compound & case & functional & remark & result \\
\hline
otherwise clean Si(001)-2×1 & reaction Cl* + H* → HCl(g) (recombinative desorption) at neighbouring atoms of two dimers in one row (Ge-Cl and Ge-H), 2.36 nm² cell & r²SCAN+rVV10 & this method missed its lab check on barriers; a state with two lone dangling bonds may have a lower, spin-polarized form & reaction barrier 1.44 eV; energy barrier of the reverse surface reaction, from adsorbed products 0.00 eV; E$_{a}$,overall incl. desorption (largest energy increase from any state to a later one) 1.86 eV \\
electron-impact polar dissociation of AgCl gas to Cl⁻ + Ag⁺ & - & r²SCAN-D4//ωB97X-D3(BJ) & not checked against measurements & minimum energy thermochemically required for the reaction at 0 K 7.40 eV \\
hydroxylated m-ZrO$_{2}$($\bar{1}$11) with 4.5 bridging OH/nm² & reaction O-H* + Mo(NMe2)4 → O-Mo(NMe2)3* + HNMe2 (Mo(NMe2)4 = tetrakis(dimethylamido)molybdenum), simulation cell cross-section 1.33 nm² & rev-vdW-DF2//r²SCAN+rVV10 & r2SCAN+rVV10 missed its lab check on barriers; a lower path may exist; its electronic state is in doubt & E$_{TS}$ − E(separated reactants) -0.58 eV \\
bare (0001)-oriented ruthenium surface & surface Ru atom (bonded to 9 Ru, and to C of the adsorbate; level with the adsorbate-free surface's top heavy atom) beside intact adsorbed HCHO, adsorbed at an areal density of 0.99/nm² & PBEsol ΔSCF on r²SCAN+rVV10 geometries & - & Ru 3d5/2 binding energy (referenced to the Fermi level, calibrated to one measured line) 279.61 eV; Ru 3d5/2 chemical shift referenced to the substrate's own Ru 3d5/2 line -0.38 eV \\
dissociation of NbOCl$_{2}$ into NbOCl and Cl in the gas phase & - & PBE0-D3(BJ)//ωB97X-D3(BJ) & not checked against measurements & BDE at 0 K 4.78 eV \\
clean GaN(10$\bar{1}$0) surface & etch step *NH2 + *NH → *N + NH3(g) (NH3 forming from NH2 and a neighbouring NH; once the site has reacted with 3 HCl), supercell cross-section 0.99 nm² & HSE06-D3(BJ)//r²SCAN+rVV10 & not checked against measurements; a better way to the gas may need less & desorption energy of the gas-phase product 1.53 eV \\
reaction Ti(CH3NCH2)(N(CH3)2)2(Cp)* → Ti(N(CH3)2)2(Cp)* + CH3NCH2* on Si-terminated C54-TiSi2(111) & - & harmonic transition-state theory on rev-vdW-DF2 & this method missed its lab check on barriers & log10 of the forward rate coefficient in s⁻¹ at 200 °C -2.9; log10 of the forward rate coefficient in s⁻¹ at 300 °C -0.1; log10 of the forward rate coefficient in s⁻¹ at 400 °C 1.8; log10(k$_{rev}$/s⁻¹) at 300 °C, per site at unit coverages -7.8 \\
gaseous B2Cl4 & name: diboron tetrachloride & binary-encounter-Bethe (BEB) theory on Hartree-Fock orbitals with an ωB97M-V threshold & not checked against measurements & total electron ionization cross section at 12 eV 0.158 Å²; total electron ionization cross section at 15 eV 1.33 Å²; total electron ionization cross section at 20 eV 4.84 Å²; total electron ionization cross section at 30 eV 9.90 Å²; total electron ionization cross section at 50 eV 14.1 Å²; total electron ionization cross section at 70 eV 14.9 Å² \\